DFT results

When AtLiO6Sr2 (#12) is calculated with r2SCAN, the electron effective mass along the b axis is 0.66 m_0, the electron effective mass at 5° from the normal to the bc plane is 0.88 m_0 and the effective electron mass at 5° to the c direction is 0.99 m_0.
When C12H8AgF3N2O4S (P-1) is calculated with r²SCAN+rVV10, the conduction-band effective mass at 3° from [10−1] is 3.5 m_0 and the conduction-band effective mass at 6° from [101] is 33 m_0.
We ran r²SCAN+rVV10 on Cl6CuRbRh (#5) and found that its conduction-band effective mass at 9° from [101] is 13 m_0 and its electron effective mass along the b axis is 15 m_0.
When MnIn(BO3)2 (P-1) is calculated with r²SCAN+U, the effective electron mass at 8° to the c direction is 3.7 m_0 and the electron effective mass along a direction 32° from [100] is 14 m_0.
We ran r2SCAN on BiClMoO4 (#12) and found that its effective electron mass at 9° to the c direction is 1.1 m_0, its electron effective mass along the b axis is 1.4 m_0 and its electron effective mass at 9° from the normal to the bc plane is 6.2 m_0.
We ran r²SCAN+rVV10 on Br4NbOTl (#5) and found that its electron effective mass along the c axis is 0.46 m_0 and its electron effective mass along the b axis is 1.4 m_0.
We ran r²SCAN+rVV10 on CsRb3Au6S5 (P31m) and found that its ab-plane effective electron mass is 0.53 m_0 and its electron effective mass along the c axis is 0.93 m_0.
When AcFeO6Pt (#149) is calculated with r²SCAN+U, the ab-plane effective electron mass is 23 m_0.